Computed values

| compound | system | method | remark | quadrupole coupling C_Q of ¹⁷O [MHz] |
|---|---|---|---|---|
| InGaZnO4 quenched into the amorphous state at 270 K ps⁻¹ | O atom (bonded to 4 In; to 3 In without the defect; 3.07 Å from the defect) at an O vacancy holding one H (charge +1; as H on metal; the missing O was bonded to 1 In, 1 Ga and 2 Zn; nearest metals Zn at 1.6 Å, In at 2.2 Å, Zn at 2.6 Å, Ga at 3.1 Å and In at 3.4 Å) | HSE06 on r²SCAN geometries | such values missed their lab check; a learned potential made the glass; includes a lasting rearrangement of the glass | 3.25 |